Calculated properties

When a free-standing (101) slab of tetragonal (P42/nmc) ZrO₂ with 5 cation layers (3.6 × 3.6 × 5.2 Å cell setting, +1.5% equibiaxial strain, adsorbate-free) is calculated with PBEsol on r2SCAN+rVV10 geometries (remark: not checked against measurements; it may have no barrier to the lower form; only metastable), the surface energy (mean of both faces, relative to the equally strained crystal) is 1.2 J/m², the energy relative to the unstrained bulk monoclinic (P21/c) phase is 457.5 meV per cation and the magnitude of the vacuum-level offset between the two faces is 0.01 eV.

We ran one-shot HSE06 on r2SCAN+rVV10 orbitals and geometries on a free-standing (001) film of 12 cation layers cut from polar orthorhombic (Pca21) HfO2 (polar axis c, with 1 × (OH⁻ added on the positive face and H⁺ added on the negative face) per 26 Å² cell) (remark: not checked against measurements) and found that its surface energy (mean of both faces, relative to the crystal and free H2O at 0 K) is 1.3 J/m², its E_form from bulk monoclinic P21/c and free molecular H₂O at 0 K is 248.8 meV per cation and its parent bulk phase energy with the monoclinic (P21/c) bulk set to zero is 71.9 meV per cation.

We ran one-shot HSE06 on r2SCAN+rVV10 orbitals and geometries on a slab model of the monoclinic Hf₀.₅Zr₀.₅O₂ (100) surface (P21/c, free-standing, 6 cation layers) (alternately stacked Hf and Zr planes, 1 × (3 O removed, 2 N put in their place) per side per 27 Å² cell) (remark: not checked against measurements) and found that its surface energy (mean of both faces, relative to the crystal and free NH3 and H2O at 0 K) is 4.4 J/m², its relative energy ΔE with the bulk m-phase (P21/c) and isolated NH₃ and H₂O at 0 K as reference states is 1250.1 meV per cation, its ΔE per 3 O → 2 N substitution (vs. bare film, NH₃ in, H₂O out, negative if favorable) is 4.558 eV and its ionisation potential shift relative to the clean slab (measured from the bulk valence band maximum, averaged over the two faces) is -1.88 eV.